Q: What does DFT-HSE06 give for Mn substituting for Ta in Ba4Ta2O9 in P63/m (1 in 4)?
A: The calculated maximum gap around the Fermi energy is 2.177 eV, the calculated occupied-unoccupied gap is 1.571 eV, the net spin magnetic moment per cell is 2 Bohr magnetons and the maximum local spin moment is 2.085 Bohr magnetons.

Q: What does SCAN0 give for a neutral Se interstitial in Mg2Cd2SeTe3 in R3m (32-atom cell)?
A: The calculated maximum gap around the Fermi energy is 2.437 eV and the calculated occupied-unoccupied gap is 2.437 eV.

Task: estimate the vdW-DF3-opt2 result for HfGeSi2O8 in Immm.
Answer: calculated maximum gap around the Fermi energy 2.517 eV and calculated occupied-unoccupied gap 2.517 eV

Q: What does DFT (LDA) give for chalcopyrite CdGeP2?
A: The calculated maximum gap around the Fermi energy is 0.854 eV and the calculated occupied-unoccupied gap is 0.854 eV.
Measurements on CdGeP2 (I-42d) find a band gap of 1.8 eV (chalcopyrite, 298 K).

Q: What does DFT-r2SCAN give for a two-dimensional structure of Mn2PbBr6?
A: The calculated maximum gap around the Fermi energy is 3.002 eV and the calculated occupied-unoccupied gap is 3.002 eV.

Q: What does ωB97X give for Ge incorporated on the Sn sublattice (Ge_Sn) in Sn2Ca6NF in I4/mmm (on 1 of 6 sublattice sites)?
A: The calculated maximum gap around the Fermi energy is 3.977 eV and the calculated occupied-unoccupied gap is 3.977 eV.

Task: estimate the HSE06+D3(BJ) result for orthorhombic SiS2.
Answer: calculated maximum gap around the Fermi energy 3.841 eV and calculated occupied-unoccupied gap 3.841 eV

Task: estimate the BEEF-vdW result for Si incorporated on the In sublattice (Si_In) in InBiAg2S4 in Pmn2_1 (on 1 of 4 sublattice sites).
Answer: calculated maximum gap around the Fermi energy 1.007 eV and calculated occupied-unoccupied gap 0.000 eV